Calculated properties

## calcium molybdenum oxide CaMo2O4 (Fd-3m), (1 0 0) surface plane
r2SCAN+U results
surface energy: 1.3 J/m2